First-principles data

When dissociative electron capture by gaseous IrO2F to give IrOF⁻ and atomic oxygen is calculated with ωB97M-V//ωB97X-D3(BJ) (remark: not checked against measurements), the thermochemical threshold energy at 0 K is 1.56 eV.
When the gas-phase dissociative electron attachment e⁻ + BMe2I → BMe2 + I⁻ is calculated with PBE0-D3(BJ)//ωB97X-D3(BJ) (remark: not checked against measurements), the thermochemical threshold energy at 0 K is 0.72 eV.
When the gas-phase dissociative electron attachment e⁻ + Rh(acac) → Rh + acac⁻ (acac: acetylacetonato) is calculated with ωB97M-V//ωB97X-D3(BJ) (remark: not checked against measurements; a ground state's spin is unsure; spin-contaminated; an atom's spin-orbit lowering may be too small), the thermochemical threshold energy at 0 K is 0.75 eV.
When the gas-phase ion-pair formation e⁻ + SnMe(OH)3 → SnMe(OH)2⁺ + OH⁻ + e⁻ is calculated with r2SCAN-D4//ωB97X-D3(BJ) (remark: not checked against measurements), the thermochemical threshold energy at 0 K is 9.42 eV.
When the gas-phase dissociative electron attachment e⁻ + InMe2(OH2) → InMe2⁻ + H2O is calculated with CCSD(T)//ωB97X-D3(BJ) (remark: not checked against measurements), the thermochemical threshold energy at 0 K is -1.03 eV.
When electron-impact ion-pair formation from gas-phase BBrI giving BI⁺ and Br⁻ is calculated with r2SCAN-D4//ωB97X-D3(BJ) (remark: not checked against measurements), the thermochemical threshold energy at 0 K is 8.94 eV.
We ran PBE0-D3(BJ)//ωB97X-D3(BJ) on the gas-phase electron-impact dissociative ionization Ti(NH3) + e⁻ → Ti⁺ + NH3 + 2e⁻ (remark: not checked against measurements) and found that its thermochemical threshold energy at 0 K is 7.20 eV.
When the gas-phase dissociative ionization e⁻ + SeMeCl → SeMe⁺ + Cl + 2 e⁻ is calculated with CCSD(T)//ωB97X-D3(BJ) (remark: not checked against measurements), the thermochemical threshold energy at 0 K is 11.45 eV.
We ran r2SCAN-D4//ωB97X-D3(BJ) on the gas-phase dissociative electron attachment e⁻ + GeFBr2 → GeFBr + Br⁻ (remark: not checked against measurements) and found that its thermochemical threshold energy at 0 K is -1.76 eV.
When loss of a neutral Sb atom on electron ionization of gaseous Sb(SiH3) to leave SiH3⁺ and 2 free electrons is calculated with CCSD(T)//ωB97X-D3(BJ) (remark: not checked against measurements), the thermochemical threshold energy at 0 K is 10.16 eV.
When the gas-phase dissociative ionization e⁻ + Rh(MeCp)(C2H4) → Rh(MeCp) + C2H4⁺ + 2 e⁻ is calculated with ωB97M-V//ωB97X-D3(BJ) (remark: not checked against measurements), the thermochemical threshold energy at 0 K is 12.00 eV.
We ran CCSD(T)//ωB97X-D3(BJ) on the ionizing collision of an electron with a free GeCl2(CO) molecule producing GeCl(CO) + Cl⁺ + 2e (remark: not checked against measurements) and found that its thermochemical threshold energy at 0 K is 16.73 eV.
When the gas-phase dissociative electron attachment e⁻ + GaMe2(CH2Ph) → GaMe2 + CH2Ph⁻ is calculated with PBE0-D3(BJ)//ωB97X-D3(BJ) (remark: not checked against measurements), the thermochemical threshold energy at 0 K is 1.81 eV.
When dissociative electron capture by gaseous NiOBr to give NiO⁻ and atomic bromine is calculated with PBE0-D3(BJ)//ωB97X-D3(BJ) (remark: not checked against measurements; a ground state's spin is unsure), the thermochemical threshold energy at 0 K is 1.66 eV.
When the gas-phase ion-pair formation e⁻ + SnH2(OMe) → SnH(OMe)⁺ + H⁻ + e⁻ is calculated with r2SCAN-D4//ωB97X-D3(BJ) (remark: not checked against measurements), the thermochemical threshold energy at 0 K is 9.30 eV.
We ran ωB97M-V//ωB97X-D3(BJ) on the CrO2Cl⁺ + NH2 + 2e⁻ channel in electron ionization of gas-phase CrO2Cl(NH2) (remark: not checked against measurements) and found that its thermochemical threshold energy at 0 K is 13.52 eV.
We ran r2SCAN-D4//ωB97X-D3(BJ) on electron-impact ion-pair formation from gas-phase CHFClBr giving CHFCl⁺ and Br⁻ (remark: not checked against measurements) and found that its thermochemical threshold energy at 0 K is 7.84 eV.
When the gas-phase dissociative ionization e⁻ + Si(CH2tBu)Cl3 → Si(CH2tBu)Cl2⁺ + Cl + 2 e⁻ is calculated with PBE0-D3(BJ)//ωB97X-D3(BJ) (remark: not checked against measurements), the thermochemical threshold energy at 0 K is 11.50 eV.
We ran B2GP-PLYP-D3(BJ)//ωB97X-D3(BJ) on the gas-phase dissociative ionization e⁻ + ZnMe(NEt2) → Zn(NEt2)⁺ + CH3 + 2 e⁻ (remark: not checked against measurements) and found that its thermochemical threshold energy at 0 K is 10.30 eV.
When the gas-phase dissociative electron attachment e⁻ + Si(iBu)F2 → SiF2 + iBu⁻ is calculated with ωB97M-V//ωB97X-D3(BJ) (remark: not checked against measurements), the thermochemical threshold energy at 0 K is 1.43 eV.
We ran ωB97M-V//ωB97X-D3(BJ) on the gas-phase dissociative electron attachment e⁻ + SnMe3Ph → SnMe3 + Ph⁻ (remark: not checked against measurements) and found that its thermochemical threshold energy at 0 K is 2.31 eV.
When the gas-phase dissociative electron attachment e⁻ + SnH3(SMe) → SnH3⁻ + SMe is calculated with B2GP-PLYP-D3(BJ)//ωB97X-D3(BJ) (remark: not checked against measurements), the thermochemical threshold energy at 0 K is 1.09 eV.
We ran ωB97M-V//ωB97X-D3(BJ) on the gas-phase dissociative ionization e⁻ + Ge(NMe2) → Ge⁺ + NMe2 + 2 e⁻ (remark: not checked against measurements) and found that its thermochemical threshold energy at 0 K is 10.79 eV.
When the gas-phase dissociative ionization e⁻ + Sn(nBu)Cl3 → SnCl3 + nBu⁺ (rearranged) + 2 e⁻ is calculated with ωB97M-V//ωB97X-D3(BJ) (remark: not checked against measurements), the thermochemical threshold energy at 0 K is 9.81 eV.